Calculated properties

titanium disilicide (Fddd, orthorhombic), isolated [001] wire in vacuum, 0.56 nm in diameter,, crystal axes a, b, c in increasing length, each repeating unit containing 15 atoms as Ti5Si10; r2SCAN (remark: partly reconstructed from the ideal cut; magnetic here, unlike the bulk, perhaps spuriously); average change in bond distances from the unrelaxed bulk cut to the optimized geometry 2.6 %; maximum wire width measured from nucleus to nucleus 4.7 Å
CuAl2 (I4/mcm), free-standing 0.49 nm diameter [110] nanowire, 11 atoms per repeat, as Al7Cu4; r2SCAN (remark: partly reconstructed from the ideal cut); average change in bond distances from the unrelaxed bulk cut to the optimized geometry 0.2 %; maximum wire width measured from nucleus to nucleus 3.8 Å